First-principles data

* Cd3MnFeO5 (space group Cm): PBE+U formation energy per atom -1.5 eV atom⁻¹
* Ga2NAs (space group P-4m2, no. 115), +1.5% shear, axes [001] and [110]: PBE energy relative to the unstrained structure 0.779 meV per atom, shearing stress (τ) 0.986 GPa
* FeCo2NiB4 (space group Pm, no. 6), at p = 16 GPa: PBE maximum first-shell bond length around iron 2.115 Å, volumetric strain -4.887 %
* PbO, sheet, +1.5% biaxial strain in its plane: TPSS ionization potential (IP) 4.5 eV
* In2GaAlO6 (space group P-6m2, no. 187), uniaxial strain ε = +2.4% along [0001]: PBEsol cell parameter a 3.271 Å, length of lattice vector c 12.27 Å, crystallographic density D_x 6.169 g/cm^3, average nearest-neighbor distance ⟨d_NN⟩ 1.977 Å, minimum first-shell distance around Ga 1.888 Å, maximum first-shell bond length around gallium 2.011 Å
* Li3Ag (space group P63/mmc, no. 194): PBEsol N(E) within ~0.2 eV of E_F 0.363 states/eV per atom, isotropic shear modulus μ (Hill approximation) 14.17 GPa, Young's modulus E in the Hill approximation 36.23 GPa, elastic modulus C11 44.71 GPa, elastic modulus C12 20.02 GPa, elastic modulus C13 14.46 GPa
* TaW5Mo2 (space group Pm, no. 6): EAM (force field) bulk modulus B 283 GPa
* Li4Fe4As3Bi (space group P4mm, no. 99): PBE N(E) within ~0.4 eV of E_F 0.662 states/eV per atom, spin polarisation in the vicinity of the Fermi level -30.45 %, largest local spin magnetic moment μ_spin 0.423 μB